Simulation summary

a shorted capacitor of polar (Pca21) Hf0.5Zr0.5O2 (001) between Mo(110) electrodes, 8 cation planes thick, ordered alloy, bcc Mo strained to fit the film, abrupt single-domain model, polarization counted from cubic fluorite, with 1/2 O added for each outermost cation at its top interface, polarized away from the top interface, at the interface that the polarization points away from by r²SCAN+rVV10 (remark: not checked against measurements) → areal density of Hf(film)–Mo(electrode) contacts 10.1 per nm², minimum d(Hf–Mo) across the interface (film Hf, electrode Mo) 3.19 Å, average Hf(film)–Mo(electrode) contact distance 3.45 Å